Simulation summary

GaAlAs2 in P3m1 was studied in DFT (PBEsol), where its directional harmonic mean hole mass ⟨1/mh*⟩⁻¹ equals 0.167 m0.

Within WC, monoclinic GeSi13 in Cm is found to have a directional harmonic mean hole mass ⟨1/mh*⟩⁻¹ of 0.211 m0.

tetragonal CaWO4 in I41/a (+3% equibiaxial strain in (100), other strain components zero) was studied in r2SCAN meta-GGA, where its directional harmonic mean hole mass ⟨1/mh*⟩⁻¹ equals 2.304 m0, its strain energy equals 11.77 meV atom⁻¹ and its average in-plane normal stress (+ tensile, − compressive) equals 4.939 GPa.

Within DFT (PBEsol), orthorhombic HfSiO4 in Cmmm (biaxially strained by +1.2% in the (010) plane) is found to have a directional harmonic mean hole mass ⟨1/mh*⟩⁻¹ of 1.639 m0, a strain energy of 6.547 meV atom⁻¹ and an average in-plane normal stress (+ tensile, − compressive) of 8.772 GPa.